Calculations on Al substituting for Pt (6-fold site) in SrPt4B [P6/mmm] (1 in 24) with r2SCAN+SOC yield a density of states within about 0.4 eV of the Fermi level of 0.376 states/eV per atom.
With vdW-DF-cx, we obtain for the (010) face of laurionite-type BaHOCl (7.1 Å film) an ionization potential of 5.29 eV.
Calculations on ZrCoSi [Pnma] with DFT-LDA yield a density of states within about 0.4 eV of the Fermi level of 0.719 states/eV per atom.
With r²SCAN, we obtain for the (10-10) face of La3AgAl3Ge2 [P-62m] (6.3 Å film) a surface energy of 0.94 J/m².
With DD-PBE0, we obtain for Mg2ZnS3 [Cc] a calculated widest gap near the Fermi level of 4.651 eV and a calculated gap between filled and empty levels of 4.651 eV.
With GGA-PBEsol, we obtain for the (010) surface of HfIrAl2 [Cmcm] (19.1 Å film) a density of states within about 0.2 eV of the Fermi level of 0.367 states/eV per atom.
When bulk BeO (P63mc) is measured, the band gap is 10.6 eV. Calculations on the (0001) surface of BeO [P63/m] (6.9 Å film) with HSE yield a calculated band gap of 7.45 eV.
With M05, we obtain for W2Mo2STe7 [Cm] a calculated band gap of 1.73 eV.